Calculated properties

Compound & Symmetry & Functional & Mean atoms-in-molecules (AIM) charge on Sr [e] & Mean atoms-in-molecules (AIM) charge on Ce [e] & Mean atoms-in-molecules (AIM) charge on Th [e] & Mean atoms-in-molecules (AIM) charge on P [e] \\
\hline
Sr2CeThP4 & No. 10 & r2SCAN+rVV10 & 1.44 & 1.74 & 2.09 & -1.68 \\